Calculated properties

PBE predicts that trigonal ScGdO3 (No. 156) (1 + 1 superlattice) has a crystallographic density D_x of 6.409 g/cm^3, an average nearest-neighbor distance ⟨d_NN⟩ of 2.175 Å, a cell length a of 3.581 Å, a c lattice constant of 5.839 Å, an average distance from Gd to its 7 nearest neighbors of 2.384 Å and an average distance from Sc to its 7 nearest neighbors of 2.315 Å. In experiments on ScGdO3 (perovskite, Pnma), the density is 6.638 g/cm³ (from unit-cell volume). PET-OMat-S+D3(BJ) (machine-learned potential) gives CuAu-ordered GaAs0.5Sb0.5 (No. 115) a cell volume per atom of 26 Å^3/atom.